Simulation summary

MgAc₂O₄ (space group I4/mmm), (001) facet by r²SCAN => surface energy γ 1.0 J/m2
rhombohedral lead(II) zirconate (space group R3c) by r²SCAN => B_0 82 GPa [lab value: PbZrO3 (orthorhombic (I), Pbam): bulk modulus 154 GPa (Birch-Murnaghan fit with K' fixed at 4, high-pressure X-ray diffraction)]
Zn₂La (space group P6/mmm) by r²SCAN => computed E_gap 0.0 eV
Ba2Sr4Er3Nb3O18 (space group C2/m) by r²SCAN+rVV10 => mass per unit volume 6.61 g/cm³, energy relative to competing phases 15 meV/atom
LiPN2 (space group I-42d) by TASK => computed difference between the minimum direct gap and the fundamental gap with the TASK functional 0.90 eV
Ti₃SiB₄ (space group P6̄m2) by r²SCAN => net magnetic moment μ 0.0 μB/atom
BaAcScZrO6 (space group P1) by r²SCAN => energy relative to competing phases 19 meV/atom
Ca3Mg6Ge2Si3 (space group P63/m), (10-13) surface by r²SCAN (remark: may be polar) => surface energy γ 1.0 J/m2
Nb2VBi (space group P42/mmc) by r²SCAN => largest site-resolved magnetic moment 1.37 μB, magnetisation μ_0M 0.00 T, magnitude of the spin polarization at the Fermi level 0.00 %, energy of the lowest non-ferromagnetic order relative to the ferromagnetic state -54 meV per magnetic atom
CdZnSb3As (space group P41), temperature: 600, bands: hse06, carriers: electrons, doping: 19 by perturbation theory (r²SCAN) => high-frequency dielectric constant used as input to AMSET 13.0
SnGa₂Fe₃ (space group P6̄m2) by r²SCAN => net magnetic moment μ 0.0 μB/atom
Mo₄ZrZn₂N₈ (space group P2/c), temperature: 300 by Boltzmann equation in r²SCAN => average κ_L (r2SCAN, 300 K) 10.5 W/(m K), lowest principal lattice thermal conductivity at 300 K from the phonon Boltzmann equation with r2SCAN force constants 4.72 W/(m K), r2SCAN Boltzmann-transport lattice thermal conductivity anisotropy (highest/lowest direction) at 300 K 2.89, average frequency-normalised phonon linewidth at 300 K (Boltzmann transport, r2SCAN) 0.90 %, off-diagonal fraction κ_OD/κ_L at 300 K (BTE, r2SCAN) 5.32 %